* Ru(0001)-p(2×2)-O (θ = 1/4, hcp sites), Cl atom (bonded to 3 Ru of the surface) of the adsorbed product of the step MoO2Cl2 → MoO2Cl* + Cl*, surface coverage 0.99 nm⁻²: r2SCAN on r2SCAN+rVV10 geometries (remark: the product may have lower forms) Bader charge of Cl (ground state) -0.39 e, Bader charge of Cl (with the core hole, counting its charge) 0.02 e, adsorbate's gain of Bader electrons with the core hole (which overstates the charge transfer) 0.65